PBEsol+D3(BJ) run on Cd3F2Br2Cl2 (#69) (remark: doubtful: the cell and its end members may not have kept one structure) finished: energy of mixing ΔE_mix (reference states: Cd3F2Br4 and Cd3F2Cl4, both in space group I4/mmm) = -1.834 meV per atom